Relaxed structures from a DFT study of C on O's site next to Cl on O's site in Al2O3 (R-3c)

They can include metastable forms, forms that only their symmetry keeps from distorting, and reference structures, such as a clean host or a free molecule. Many lattices were held, and may come from another functional. Learned potentials proposed many of the starting structures, and made any amorphous part.

A supercell with the defect (76 Al, 1 C, 1 Cl and 112 O atoms, net moment 1 μB), relaxed in HSE06:
190
Lattice="4.7596 10.9917 -4.3321 7.1393 -9.6178 -4.3321 -11.8989 -1.374 -4.3321" pbc="T T T"
Al 0.001 -0.007 -11.097
Al 0.008 -2.755 -10.605
Al -2.382 1.355 -10.594
Al 2.385 1.374 -10.6
O -0.926 -4.119 -9.75
O -3.105 -2.875 -9.771
O 1.656 -2.846 -9.756
O -0.707 -1.278 -9.788
O 4.037 -1.258 -9.757
O -3.327 -0.061 -9.79
O 1.475 -0.01 -9.765
O -0.721 1.255 -9.765
O 4.027 1.263 -9.753
O -3.109 -5.391 -9.746
O 6.209 0.01 -9.746
O -3.13 2.846 -9.738
O 1.655 2.854 -9.749
O -0.931 4.1 -9.727
O -3.117 5.369 -9.738
Al -4.837 2.82 -8.999
Al -4.759 -5.507 -8.899
Al -0.03 -5.479 -8.879
Al -2.341 -1.396 -8.927
Al 2.401 -1.38 -8.913
Al 7.141 -1.367 -8.926
Al 0.011 2.729 -8.901
Al 4.751 2.745 -8.904
Al -2.384 6.857 -8.906
Al -4.866 -0.273 -8.574
Al 0.066 -0.018 -8.474
Al -4.762 -8.25 -8.418
Al -2.399 -4.13 -8.427
Al 2.374 -4.106 -8.404
Al 4.764 -0.007 -8.436
Al 9.521 -0.004 -8.439
Al -2.374 4.096 -8.388
Al 2.388 4.121 -8.428
Al -4.754 8.25 -8.433
O -3.853 -1.48 -7.666
O -1.537 -0.167 -7.663
O -3.831 -9.622 -7.586
O -6.415 -8.361 -7.568
O -1.65 -8.353 -7.584
O -4.036 -6.772 -7.571
O 0.715 -6.739 -7.566
O -6.223 -5.514 -7.573
O -1.471 -5.493 -7.576
O -4.044 -4.263 -7.586
O 0.719 -4.224 -7.57
O 5.502 -4.225 -7.577
O -6.425 -2.655 -7.594
O -1.645 -2.661 -7.588
O 3.118 -2.635 -7.584
O 7.877 -2.64 -7.587
O 0.952 -1.386 -7.596
O 5.682 -1.394 -7.602
O 10.447 -1.377 -7.593
O -6.419 -0.146 -7.604
O 3.123 -0.118 -7.587
O 7.861 -0.123 -7.602
O 0.77 1.485 -7.607
O 5.481 1.483 -7.595
O 10.244 1.482 -7.587
O 3.31 2.748 -7.581
O -6.199 2.76 -7.593
O 8.061 2.751 -7.581
O -4.042 4.011 -7.562
O 0.751 4.027 -7.573
O 5.486 4.017 -7.565
O -6.403 5.612 -7.582
O -1.653 5.598 -7.571
O 3.108 5.611 -7.582
O -3.834 6.877 -7.589
O 0.923 6.869 -7.579
O -6.403 8.131 -7.6
O -1.653 8.123 -7.582
O -4.024 9.733 -7.591
O 3.292 -5.46 -7.54
Cl -3.917 1.343 -7.527
O -1.403 2.729 -7.544
Al 7.136 1.372 -6.808
Al -7.146 -6.878 -6.725
Al -2.385 -6.875 -6.736
Al 2.359 -6.836 -6.702
Al -4.776 -2.786 -6.732
Al 4.759 -2.753 -6.74
Al 0.009 -2.741 -6.737
Al 9.527 -2.745 -6.738
Al -7.118 1.379 -6.74
Al 2.397 1.359 -6.741
Al -4.75 5.53 -6.739
Al 0.003 5.519 -6.735
Al 4.751 5.511 -6.747
Al -2.375 9.62 -6.748
Al -1.951 1.226 -6.577
Al -7.145 -1.387 -6.258
Al -2.386 -1.449 -6.267
Al 2.374 -1.381 -6.266
Al 7.141 -1.416 -6.293
Al 4.751 2.747 -6.264
Al -2.372 6.877 -6.261
Al 2.38 6.885 -6.259
Al 7.146 6.894 -6.273
Al 2.373 -9.596 -6.247
Al -4.765 -5.519 -6.249
Al -0.013 -5.488 -6.247
Al 4.76 -5.5 -6.24
Al -9.514 2.745 -6.25
Al 0.103 2.831 -6.246
Al -4.759 2.864 -6.09
O 6.333 0.042 -5.49
O 4.03 -9.724 -5.406
O 1.634 -8.121 -5.382
O 6.414 -8.126 -5.4
O -0.926 -6.869 -5.411
O 3.832 -6.852 -5.382
O -3.113 -5.625 -5.411
O 1.637 -5.601 -5.399
O 6.415 -5.61 -5.405
O -5.503 -4.04 -5.415
O -0.735 -4.013 -5.41
O 4.034 -4.015 -5.403
O -8.068 -2.757 -5.421
O -3.323 -2.818 -5.431
O 1.468 -2.757 -5.421
O 6.216 -2.764 -5.419
O -10.243 -1.485 -5.414
O -5.519 -1.525 -5.414
O -0.687 -1.503 -5.423
O 4.015 -1.513 -5.424
O -7.86 0.115 -5.428
C -3.04 0.104 -5.386
O 1.673 0.109 -5.412
O -10.437 1.378 -5.409
O -5.702 1.417 -5.393
O 3.842 1.365 -5.42
O -0.692 1.462 -5.366
O 6.403 2.608 -5.434
O -7.869 2.651 -5.411
O 1.717 2.661 -5.415
O 4.048 4.245 -5.409
O -5.519 4.295 -5.377
O -0.7 4.267 -5.403
O -3.304 5.524 -5.407
O 1.475 5.507 -5.409
O 6.196 5.541 -5.437
O -0.72 6.768 -5.423
O 4.028 6.767 -5.417
O 1.656 8.36 -5.415
O 6.409 8.36 -5.422
O 3.838 9.623 -5.418
O -3.106 2.754 -5.334
Al 4.758 -8.238 -4.573
Al -2.385 -4.137 -4.571
Al 2.377 -4.119 -4.574
Al -9.511 0.003 -4.58
Al -4.764 -0.022 -4.562
Al 4.683 -0.045 -4.581
Al 2.405 4.139 -4.561
Al 4.76 8.255 -4.583
Al 0.018 -0.002 -4.543
Al -2.356 4.173 -4.545
Al 2.372 -6.865 -4.081
Al 4.761 -2.773 -4.092
Al -4.76 -2.75 -4.093
Al -0.005 -2.744 -4.1
Al -7.138 1.386 -4.087
Al 2.384 1.39 -4.087
Al 0.02 5.499 -4.091
Al 4.747 5.515 -4.084
Al -2.476 1.427 -4.04
O 0.919 -4.112 -3.255
O -1.657 -2.852 -3.256
O -6.226 0.004 -3.252
O 3.293 -0.007 -3.254
O 3.1 -5.383 -3.235
O 3.108 -2.861 -3.248
O -4.059 -1.281 -3.204
O 0.73 -1.263 -3.247
O -1.441 0.029 -3.23
O 0.763 1.265 -3.215
O -1.649 2.876 -3.217
O 3.13 2.867 -3.245
O 0.936 4.121 -3.246
O 3.114 5.39 -3.245
O -4.076 1.306 -3.147
Al -2.385 -1.355 -2.425
Al 2.372 -1.373 -2.407
Al 0.006 2.749 -2.401
Al 0 0.01 -1.916
